Calculated properties

We ran PET-OMat-S (machine-learned potential) on NiPtPdCo in Pm, no. 6 and found that its ΔHf is -0.04 eV/atom. We ran PBE+D4 on Mg2ZnSi2 in P2/c (remark: doubtful: it includes the strain energy of another functional's geometry) and found that its ΔHf is 0.04 eV/atom.